formula  symmetry  system  method  remark  surface energy [J/m2]
V-Pt compound VPt8  I4/mmm  (110) slab, film thickness 17.6 Å  MEAM (force field)  -  2.39
Pd-Au compound Pd4Au3  Immm  (010) slab, film thickness 7.9 Å  HSE  doubtful: it includes the strain energy of another functional's geometry  1.34
yttrium germanide (YGe)  Pnma  (100) slab, film thickness 15.8 Å  r²SCAN+rVV10  doubtful: it includes the strain energy of another functional's geometry  1.80
lithium rhodium selenide (LiRhSe2)  P-3m1  (10-10) slab, film thickness 9.8 Å  AM05  doubtful: it includes the strain energy of another functional's geometry  0.85
(11-20)-oriented Ga4NP3 surface  P3m1  film thickness 5.5 Å  GGA-PBEsol  -  0.68
NbTe4  P4/mcc  (100) surface, 19.5 Å film  GGA-PBEsol  -  0.18
lanthanum silver oxide (LaAgO)  P4/nmm  (100) slab, film thickness 6.0 Å  GGA-PBEsol  -  0.82
La-Ga compound LaGa3  C2/m  (100) slab, film thickness 10.9 Å  HSE  doubtful: it includes the strain energy of another functional's geometry  0.91
Pt-Sn compound Pt7Sn3  C2/m  (100) slab, film thickness 22.8 Å  r²SCAN+SOC  -  0.94
InAlTe3  P21/c  (010) surface, 8.1 Å film  GGA-PBEsol  -  0.20
Mo-Al compound MoAl  P4/nmm  (100) slab, film thickness 6.4 Å  WC  doubtful: it includes the strain energy of another functional's geometry  2.81
Ta-Mo compound Ta4Mo3  R-3m  (0001) slab, film thickness 13.1 Å  r²SCAN  -  3.00
rubidium gold oxide (Rb5Au3O2)  Pbam  (100) slab, film thickness 7.3 Å  r²SCAN  -  0.30
Fe-Ga compound Fe2Ga3  P-3m1  (0001) slab, film thickness 19.5 Å  GGA-PBEsol  -  1.85
La5Ag4  C2/m  (010) surface, 8.0 Å film  HSE03  doubtful: it includes the strain energy of another functional's geometry  0.74
(100)-oriented Ag2BaBSe4 surface  I-42m  film thickness 13.6 Å  GGA-PBEsol  -  0.42
Pt-Au-Sn compound Pt2AuSn6  P-31m  (10-10) slab, film thickness 17.3 Å  OFR2  doubtful: it includes the strain energy of another functional's geometry  0.95
NbRuP  Pnma  (001) surface, 7.1 Å film  GGA-PBEsol  -  2.91
Ru-Pt compound RuPt  R-3m  (11-20) slab, film thickness 6.8 Å  PET-OMat-S (machine-learned potential)  -  2.34
cobalt germanide (Co2Ge)  P4/nmm  (001) slab, film thickness 17.5 Å  rev-vdW-DF2  doubtful: it includes the strain energy of another functional's geometry  1.36
Ag-Cu-Ni-Sn compound AgCu3Ni2Sn2  R-3m  (11-20) slab, film thickness 10.7 Å  DFT-LDA  doubtful: it includes the strain energy of another functional's geometry  1.32
V-Co-Ga compound VCo2Ga  Fm-3m  (110) slab, film thickness 6.0 Å  DFT-LDA  doubtful: it includes the strain energy of another functional's geometry  2.58
RhAsTe  P21/c  (010) surface, 6.2 Å film  MACE-MPA-0 (machine-learned potential)  -  0.77
Fe-Ni compound FeNi5  Cmmm  (010) slab, film thickness 10.4 Å  HSEsol  doubtful: it includes the strain energy of another functional's geometry  2.70